Calculated properties

At the rev-vdW-DF2 level, an adlayer of cod on Al/Cu-terminated θ-CuAl2(101) (1.41 nm² cell, cod: 1,5-cyclooctadiene) (remark: not checked against measurements) shows a mean adsorption energy per adsorbate (negative if bound) (0.7 per nm²) of -0.58 eV, a mean adsorption energy per adsorbate (negative if bound) (1.4 per nm²) of -0.62 eV, a mean adsorption energy per adsorbate (negative if bound) (2.1 per nm²) of -0.67 eV, a mean adsorption energy per adsorbate (negative if bound) (2.8 per nm²) of -0.66 eV and a mean adsorption energy per adsorbate (negative if bound) (3.6 per nm²) of -0.42 eV.